Calculated properties

When NaAgSb2 [P212121] is calculated with AMSET without the carriers' screening of phonons (r²SCAN's bands fitted to HSE06's, with spin-orbit coupling), the AMSET thermopower at n = 10¹⁹ cm⁻³ and T = 900 K is -250 μV K⁻¹, the electron POP scattering rate at 900 K (undoped crystal) is 77.2 per ps and the fraction of electron scattering due to polar phonons in the pure crystal at 900 K is 93 %.